Computed values

According to HSE06 on r2SCAN geometries, an O atom (bonded to 1 In, 1 Ga and 2 Zn; to 1 In, 1 Ga and 1 Zn without the defect; 3.89 Å from the defect) at interstitial H (charge +1; as a hydroxyl; nearest metals Zn at 2.3 Å, In at 2.5 Å, In at 2.6 Å, Ga at 2.8 Å and Zn at 3.0 Å) in amorphous form of InGaZnO$_4$ (remark: such values missed their lab check; a learned potential made the glass) has a C_Q(¹⁷O) of -2.85 MHz.